First-principles data

We ran DFT (r2SCAN) on interstitial nitrogen in monoclinic ZrO<sub>2</sub> (charge state +2, C1 symmetry) and found that its average distance between the defect N atom and 2 neighboring O atoms is 1.367 Å and its net spin magnetic moment is 1 μB.